Computed values

zinc diphosphide [No. 194]
functional: MACE-MPA-0 (machine-learned potential)
wavenumber of the lowest-lying optical phonon at the Brillouin zone centre (negative if imaginary): 43.53 cm⁻¹

Ge2Y2S5 [No. 164], constrained to the Ge2Bi2S5 lattice
functional: DD-r²SCANH
theoretical min. direct gap: 1.581 eV

ordered In0.5Al0.5P0.5Sb0.5 [No. 25], pressure: 1 GPa
functional: PBEsol+D3(BJ)+SOC
theoretical band gap: 0.2 eV

CaWO4 [I41/a], -3% uniaxial strain along [001]
functional: WC
theoretical min. direct gap: 4.162 eV

Sn3S5Se [No. 146]
functional: vdW-DF2
electron effective mass: 0.13 mₑ

Ta-Cr compound Ta3Cr [No. 123], constrained to the Ta3W lattice
functional: PBEsol+SOC
theoretical band gap: 0.0 eV

Nb-Au-Ag compound NbAu2Ag [No. 123]
functional: PBEsol
directionally averaged resistivity–mean free path product: 8.351 10⁻¹⁶ Ω m²
ρλ figure of merit for basal-plane transport: 7.114 10⁻¹⁶ Ω m²
ρλ along the c-axis: 12.80 10⁻¹⁶ Ω m²
Hill-averaged Poisson ratio: 0.365
isotropic aggregate VP: 3.963 km s⁻¹
transverse acoustic velocity vT in polycrystalline form: 1.828 km s⁻¹

Ca3Zn5S5Se3 [P3m1]
functional: r2SCAN
cell volume per atom: 25 Å3/atom

SnCd4Se5 (tin cadmium selenide) [No. 82], under biaxial strain of +3% in the (001) plane, other dimensions fixed
functional: B3LYP
theoretical min. direct gap: 2.416 eV

ordered Ba0.5Ca0.5AgAs0.5P0.5 [No. 12]
functional: M05-2X
theoretical band gap: 2.6 eV

ScZnGaGe (scandium zinc gallium germanide) [No. 47]
functional: LDA
ΔHf: -0.5 eV/atom

γ-Ge3N4 [Fd-3m], +2% uniaxial strain along [001], other dimensions held
functional: r2SCAN
theoretical min. direct gap: 2.478 eV